crystal, symmetry, theory, result
orthorhombic Fe₃Al₂B₂(061) surface, "Cmmm, no. 65", DFT-r2SCAN, surface formation energy 1.96 J/m^2
monoclinic HfMoSb₄, "Cm, no. 8", the RPA on formation and cohesion (on r2SCAN's orbitals), RPA atomization energy per atom 4.23 eV/atom; formation energy in the random phase approximation -0.296 eV/atom